First-principles data

[r²SCAN shifted to the HSE06 gap] LiZnInF6 (space group P42nm): refractive index n (λ → ∞) = 1.47, ε∞ = 2.17, real part of the complex refractive index at 589 nm = 1.48, zero-frequency electronic birefringence Δn(0) = 0.025, Δn at 589 nm = 0.026, Abbe number = 86
[r²SCAN+U+rVV10 shifted to the HSE06 gap] Tl2V3Br8 (space group C2/m): refractive index n (λ → ∞) = 1.97, ε∞ = 3.89, real part of the complex refractive index at 589 nm = 2.03, zero-frequency electronic birefringence Δn(0) = 0.064, Δn at 589 nm = 0.075, Abbe number = 23
[r²SCAN shifted to the HSE06 gap] BaSr4Cu2N4 (space group P4/ncc): refractive index n (λ → ∞) = 2.73, ε∞ = 7.46, real part of the complex refractive index at 589 nm = 3.02, zero-frequency electronic birefringence Δn(0) = 0.082, Δn at 589 nm = 1.192, direct absorption edge (α = 1 μm⁻¹) = 0.81 eV
[r²SCAN+rVV10 shifted to the HSE06 gap] PbInPuBr6 (space group P-31c): refractive index n (λ → ∞) = 1.96, ε∞ = 3.86, real part of the complex refractive index at 589 nm = 2.03, zero-frequency electronic birefringence Δn(0) = 0.043, Δn at 589 nm = 0.046, direct absorption edge (α = 1 μm⁻¹) = 2.76 eV